Task: estimate the r2SCAN result for PtMg2La in Cmcm.
Answer: La 5d PDOS at E_F (states/eV/La atom) 1.00, La 4f PDOS at E_F (states/eV/La atom) 0.11 and Pt 5d PDOS at E_F (states/eV/Pt atom) 0.13

Q: What does r2SCAN give for Nb4Zr9O3 in P6_3/mmc?
A: The Zr 4d PDOS at E_F (states/eV/Zr atom) is 0.57, the Nb 4d PDOS at E_F (states/eV/Nb atom) is 0.68 and the O 2p PDOS at E_F (states/eV/O atom) is 0.036.

Task: estimate the r2SCAN result for ZnAuCoNb in P4mm.
Answer: Nb 4d PDOS at E_F (states/eV/Nb atom) 0.78, Co 3d PDOS at E_F (states/eV/Co atom) 0.31, Au 5d PDOS at E_F (states/eV/Au atom) 0.093 and Zn 3d PDOS at E_F (states/eV/Zn atom) 0.008

Task: estimate the r2SCAN result for AgAl3 in P2/c.
Answer: Ag 4d PDOS at E_F (states/eV/Ag atom) 0.077 and Al 3p PDOS at E_F (states/eV/Al atom) 0.26

Q: What does r2SCAN give for Y4GeAs2S in P2/m?
A: The Y 4d PDOS at E_F (states/eV/Y atom) is 0.13, the Ge 4s PDOS at E_F (states/eV/Ge atom) is 0.001, the Ge 4p PDOS at E_F (states/eV/Ge atom) is 0.23, the As 4s PDOS at E_F (states/eV/As atom) is 0.001, the As 4p PDOS at E_F (states/eV/As atom) is 0.070 and the S 3p PDOS at E_F (states/eV/S atom) is 0.017.

Q: What does r2SCAN give for SnIn4La5 in P4/mmm?
A: The La 5d PDOS at E_F (states/eV/La atom) is 0.78, the La 4f PDOS at E_F (states/eV/La atom) is 0.10, the In 5s PDOS at E_F (states/eV/In atom) is 0.047, the In 5p PDOS at E_F (states/eV/In atom) is 0.27, the Sn 5s PDOS at E_F (states/eV/Sn atom) is 0.053 and the Sn 5p PDOS at E_F (states/eV/Sn atom) is 0.90.

Task: estimate the r2SCAN result for SnAgPt6 in P4/mmm.
Answer: Pt 5d PDOS at E_F (states/eV/Pt atom) 1.09, Ag 4d PDOS at E_F (states/eV/Ag atom) 0.26, Sn 5s PDOS at E_F (states/eV/Sn atom) 0.29 and Sn 5p PDOS at E_F (states/eV/Sn atom) 0.16

Task: estimate the r2SCAN result for BiFe2Sc6 in Immm.
Answer: Sc 3d PDOS at E_F (states/eV/Sc atom) 0.60, Fe 3d PDOS at E_F (states/eV/Fe atom) 0.54, Bi 6s PDOS at E_F (states/eV/Bi atom) 0.010 and Bi 6p PDOS at E_F (states/eV/Bi atom) 0.063